Calculated properties

Within r2SCAN+rVV10, NaSnBr3 [Cmc21] (+1.5% biaxial strain in the (010) plane) is found to have a largest Sn–ligand distance in the first coordination shell of 3.283 Å and an out-of-plane strain normal to (010) of -1.394 %.
CdSnS2 [C2/m] (-1.2% biaxial strain in the (001) plane) was studied in r²SCAN, where its largest Sn–ligand distance in the first coordination shell equals 2.925 Å and its out-of-plane strain normal to (001) equals 1.089 %.
Within r2SCAN+D3(BJ), TiSnS2Se2 [Pm] (at 6 GPa) is found to have a largest Sn–ligand distance in the first coordination shell of 2.643 Å and a ΔV/V0 of -12.10 %.
ordered Sn0.5Si0.5O2 [Cmmm] was studied in r²SCAN, where its largest Sn–ligand distance in the first coordination shell equals 2.073 Å.
PbCdSn2Se4 [P2/m] (+0.75% uniaxial deformation along [100]) was studied in r²SCAN, where its largest Sn–ligand distance in the first coordination shell equals 3.062 Å.
Within r²SCAN, ordered Sn0.2Ge0.8 [Imma] (-1.2% biaxial strain parallel to (100)) is found to have a largest Sn–ligand distance in the first coordination shell of 2.604 Å and an out-of-plane strain normal to (100) of 0.679 %.
SnTaNbO6 [Cm] (+0.5% biaxial strain parallel to (001)) was studied in HSE (remark: doubtful: two programs disagree under PBEsol), where its largest Sn–ligand distance in the first coordination shell equals 2.982 Å.
ordered Sn0.5Ge0.25Si0.25 [Pmm2] (-1.5% uniaxial deformation along [010]) was studied in r²SCAN, where its largest Sn–ligand distance in the first coordination shell equals 2.772 Å and its mean transverse normal strain equals 0.333 %.